DFT results

| crystal | symmetry | case | method | remark | result |
|---|---|---|---|---|---|
| triclinic MoTe<sub>4</sub>Br | #2 | sheet, 1-layer | PBE+D3(BJ) | doubtful | harmonic average of the effective mass of holes over crystal directions 0.550 m_0 |
| yttrium lutetium aluminum oxide (YLuAl2O6) | R32 | - | r2SCAN | - | harmonic average of the effective mass of holes over crystal directions 0.931 m_0 |
| alpha-PbO | P4/nmm | sheet, 3 layers | LDA | doubtful | harmonic average of the effective mass of holes over crystal directions 4.554 m_0 |
| Na2TaNbO6 | Fm-3m | - | PBEsol | doubtful | harmonic average of the effective mass of holes over crystal directions 1.617 m_0 |
| monoclinic In<sub>6</sub>Se<sub>5</sub>S | #8 | sheet, 1-layer | PBE+D3(BJ) | doubtful | harmonic average of the effective mass of holes over crystal directions 4.181 m_0 |
| monoclinic Bi<sub>4</sub>Sb<sub>4</sub>Se<sub>5</sub>STe<sub>6</sub> | #6 | - | LDA | doubtful: the gap is so narrow that the bands may be inverted | harmonic average of the effective mass of holes over crystal directions 0.195 m_0 |
| monoclinic SnPb<sub>2</sub>GeCl<sub>8</sub> | #6 | - | revTPSS | - | harmonic average of the effective mass of holes over crystal directions 2.401 m_0 |
| BiSbI6 | P312 | - | PBE+D3(BJ) | - | harmonic average of the effective mass of holes over crystal directions 1.818 m_0 |
| BaSr2Sn3O9 | P-3m1 | - | PBE | doubtful | harmonic average of the effective mass of holes over crystal directions 1.035 m_0 |
| rhombohedral Cd<sub>2</sub>I<sub>3</sub>Cl | #166 | - | PBEsol+D3 | doubtful | harmonic average of the effective mass of holes over crystal directions 0.866 m_0 |
| CdHg3I2Br6 | Pmm2 | - | LDA | - | harmonic average of the effective mass of holes over crystal directions 0.536 m_0; alloy formation enthalpy from the Pmm2 parent compounds CdHg<sub>3</sub>I<sub>8</sub> and CdHg<sub>3</sub>Br<sub>8</sub> 0.355 meV/atom |
| monoclinic Sn<sub>2</sub>GeC<sub>3</sub>N<sub>8</sub> | #6 | - | LDA | doubtful | harmonic average of the effective mass of holes over crystal directions 4.237 m_0 |
| monoclinic YSc<sub>2</sub>AlN<sub>4</sub> (yttrium scandium aluminum nitride) | #10 | - | PBEsol | doubtful: the gap is so narrow that the bands may be inverted | harmonic average of the effective mass of holes over crystal directions 0.310 m_0 |
| monoclinic ZrHfBr<sub>4</sub>Cl<sub>4</sub> | #3 | - | LDA | doubtful | harmonic average of the effective mass of holes over crystal directions 1.535 m_0 |
| rhombohedral Sb<sub>2</sub>S<sub>3</sub> | #166 | - | PBE+D3(BJ) | doubtful: the gap is so narrow that the bands may be inverted | harmonic average of the effective mass of holes over crystal directions 0.245 m_0 |
| monoclinic Ga<sub>4</sub>In<sub>2</sub>P<sub>3</sub>As<sub>3</sub> | #8 | - | PBE | - | harmonic average of the effective mass of holes over crystal directions 0.095 m_0; shear modulus (VRH average) 37.97 GPa; Hill-averaged Young's modulus 94.80 GPa; highest phonon frequency at q = 0 for the cell used in the calculation 335.1 cm^-1; alloy formation enthalpy from the P3m1 parent compounds In<sub>2</sub>PAs and Ga<sub>2</sub>PAs 6.213 meV/atom; ν<sub>H</sub> 0.248 |
| orthorhombic AlGaSbAs | #24 | - | LDA | - | harmonic average of the effective mass of holes over crystal directions 0.127 m_0; shear modulus (VRH average) 36.46 GPa; Hill-averaged Young's modulus 91.90 GPa; highest phonon frequency at q = 0 for the cell used in the calculation 358.5 cm^-1; alloy formation enthalpy from the P-4m2 parent compounds GaAlSb<sub>2</sub> and GaAlAs<sub>2</sub> 14.72 meV/atom |
| trigonal AgScP<sub>2</sub>S<sub>6</sub> | #163 | sheet, 2L | r2SCAN+D3(BJ) | doubtful | harmonic average of the effective mass of holes over crystal directions 2.405 m_0 |
| rhombohedral PtCs<sub>2</sub>Cl<sub>3</sub>I<sub>3</sub> | #160 | - | PBE | - | harmonic average of the effective mass of holes over crystal directions 1.267 m_0 |
| monoclinic Cd<sub>5</sub>Zn<sub>3</sub>S<sub>4</sub>Se<sub>2</sub>Te<sub>2</sub> | #8 | - | PBEsol | doubtful: the gap is so narrow that the bands may be inverted | harmonic average of the effective mass of holes over crystal directions 0.179 m_0 |
| monoclinic BiSbN<sub>2</sub>F<sub>2</sub> | #15 | - | PBE+D3(BJ) | doubtful | harmonic average of the effective mass of holes over crystal directions 0.773 m_0 |
| cubic K<sub>4</sub>Br<sub>3</sub>Cl | #229 | - | PBE | - | harmonic average of the effective mass of holes over crystal directions 1.181 m_0; alloy formation enthalpy from the Pm-3m parent compounds KCl and KBr 5.989 meV/atom; shear modulus (VRH average) 8.16 GPa; Hill-averaged Young's modulus 21.11 GPa; highest phonon frequency at q = 0 for the cell used in the calculation 117.2 cm^-1; ν<sub>H</sub> 0.293 |
| monoclinic Mo<sub>2</sub>S<sub>2</sub>SeTe | #6 | - | PBE+D3(BJ) | - | harmonic average of the effective mass of holes over crystal directions 1.038 m_0 |
| monoclinic LaLu<sub>2</sub>YO<sub>6</sub> (lanthanum lutetium yttrium oxide) | #6 | - | r2SCAN | - | harmonic average of the effective mass of holes over crystal directions 1.051 m_0 |
| orthorhombic MgZn<sub>2</sub>O<sub>3</sub> (magnesium zinc oxide) | #36 | - | PBE | - | harmonic average of the effective mass of holes over crystal directions 0.772 m_0 |
| In4Ga4As3P5 | Amm2 | - | PBE | - | harmonic average of the effective mass of holes over crystal directions 0.075 m_0; alloy formation enthalpy from the Amm2 parent compounds InGaAs<sub>2</sub> and InGaP<sub>2</sub> 4.687 meV/atom |
| hexagonal In<sub>2</sub>SeS | #186 | - | PBE+D3(BJ) | - | harmonic average of the effective mass of holes over crystal directions 0.201 m_0 |
| orthorhombic Al<sub>3</sub>Ga<sub>2</sub>P<sub>2</sub>As<sub>3</sub> | #44 | - | PBE+D3(BJ) | - | harmonic average of the effective mass of holes over crystal directions 0.340 m_0 |
| orthorhombic Lu<sub>2</sub>SO<sub>2</sub> | #46 | - | r2SCAN | - | harmonic average of the effective mass of holes over crystal directions 1.725 m_0; highest phonon frequency at q = 0 for the cell used in the calculation 562.3 cm^-1 |
| cubic NaAg<sub>3</sub>Li<sub>4</sub>S<sub>4</sub> (sodium silver lithium sulfide) | #215 | - | PBE | - | harmonic average of the effective mass of holes over crystal directions 0.477 m_0; shear modulus (VRH average) 17.22 GPa; Hill-averaged Young's modulus 46.05 GPa; highest phonon frequency at q = 0 for the cell used in the calculation 319.5 cm^-1; alloy formation enthalpy from the F-43m parent compounds NaLiS and AgLiS 2.042 meV/atom; ν<sub>H</sub> 0.337 |
| cubic Al<sub>4</sub>As<sub>3</sub>P | #215 | - | PBEsol+D3(BJ) | - | harmonic average of the effective mass of holes over crystal directions 0.243 m_0 |
| HfZr3O4S2Te2 | P1 | - | LDA | - | harmonic average of the effective mass of holes over crystal directions 0.622 m_0; alloy formation enthalpy from the P21 parent compounds Zr<sub>2</sub>O<sub>2</sub>STe and Hf<sub>2</sub>O<sub>2</sub>STe -0.831 meV/atom |